First-principles data

[PBE] Au₃In₅Sn₃Sb (space group Amm2, no. 38), biaxially strained by +1.5% in the (001) plane, cell otherwise fixed: density of states within about 0.4 eV of the Fermi energy = 0.437 states/eV per atom
[PBEsol] ordered HfTa₀.₅Nb₀.₅N₂ (space group P3m1, no. 156), P3m1 ordered phase, 10% dissimilar pairs: density of states within about 0.4 eV of the Fermi energy = 0.299 states/eV per atom, relative energy taking the P3m1 atomic ordering with 20% unlike-species pairs as zero = 8.749 meV atom⁻¹
[r2SCAN] Ti2TaNbAl12 (space group Pmmm), -1% uniaxial strain along [100]: density of states within about 0.4 eV of the Fermi energy = 0.280 states/eV per atom, energy relative to the unstrained structure = 1.052 meV atom⁻¹, σ_uniaxial (tensile > 0) = -2.006 GPa
[SCAN] NbWTe4 (space group P-3m1) (remark: doubtful): density of states within about 0.4 eV of the Fermi energy = 0.441 states/eV per atom